We ran derived from a search for surface states (r2SCAN) on Cd7P10 (Fdd2) and found that its fraction of the bulk semilocal band gap retained at the surface is 97 %.
We ran derived from a search for surface states (r2SCAN) on cubic Ho3ScO6 (Ia-3) (remark: 4f levels left out) and found that its fraction of the bulk semilocal band gap retained at the surface is 84 %.
When orthorhombic CaRh2O4 (Pnma) is calculated with derived from a search for surface states (r2SCAN) (remark: may differ on a face or cut of like energy), the fraction of the bulk semilocal band gap retained at the surface is 45 %.
When orthorhombic Cd2BeO3 (Cmc21) is calculated with derived from a search for surface states (r2SCAN) (remark: may differ on a face or cut of like energy), the fraction of the bulk semilocal band gap retained at the surface is 97 %.
When monoclinic ZnBeGe2N4 (Pc) is calculated with derived from a search for surface states (r2SCAN) (remark: may differ on a face or cut of like energy), the fraction of the bulk semilocal band gap retained at the surface is 86 %.
When Mg2SiO4 (Fd-3m) is calculated with derived from a search for surface states (r2SCAN), the fraction of the bulk semilocal band gap retained at the surface is 63 %.
When orthorhombic Ac3UO7 (Cmcm) is calculated with derived from a search for surface states (r2SCAN), the fraction of the bulk semilocal band gap retained at the surface is 47 %.
When sulvanite copper niobium selenide (P-43m) is calculated with derived from a search for surface states (r2SCAN), the fraction of the bulk semilocal band gap retained at the surface is 92 %.